First-principles data

Formula, Symmetry, System, Method, Remark, Result, experiment
Cu2NiSn, F-43m, -, PBE, -, density of states within about 0.2 eV of the Fermi level 0.400 states/eV per atom; mean Fermi velocity 8.150 10⁵ m/s, -
MnSe, Cmc21, +2% uniaxial strain along [010], PBEsol, -, "largest spin moment on one atom 3.928 μB; energy relative to the unstrained cell 0.670 meV/atom; uniaxial stress, positive in tension 0.573 GPa", -
rhombohedral Cd2Ge2N3Cl3, No. 146, -, PBEsol, -, volume 16 Å³ per atom, -
cubic mercury(II) telluride, No. 216, uniaxial strain ε = +0.8% along [110], PBE, -, calculated band gap 0.0 eV, unstrained HgTe (F-43m): band gap = 0.0 eV (300 K)
InAlN2, R3m, -, PET-OMat-S (machine-learned potential), -, formation energy -0.6 eV per atom, -
Cr6PGe5, R32, -, PBE, doubtful: it includes the strain energy of another functional's geometry, formation energy 0.0 eV per atom, -
orthorhombic CuInO, No. 67, at 6 GPa, PBEsol, doubtful, density of states within about 0.2 eV of the Fermi level 0.141 states/eV per atom, -
hexagonal CoCu, No. 187, -, MACE-MPA-0 (machine-learned potential), -, bulk modulus 162 GPa, -
cubic Si3As4, No. 215, in the Ge3As4 lattice, PET-OMat-S (machine-learned potential), -, longitudinal speed of sound in a polycrystal 4.918 km/s; transverse speed of sound in a polycrystal 3.252 km/s; elastic Debye temperature 366.4 K, -
rhombohedral HfGeSi4N8, No. 160, -, LDA, -, mean electron effective mass 0.37 electron masses, -
monoclinic Au2P3, No. 12, uniaxial strain ε = +4.5% along [001], r2SCAN, -, "energy relative to the unstrained cell 7.981 meV/atom; uniaxial stress, positive in tension 3.007 GPa", -
triclinic ordered Ta0.25Nb0.75P, No. 1, Cm ordered phase, PBE, -, energy relative to the C2 order -0.128 meV/atom, -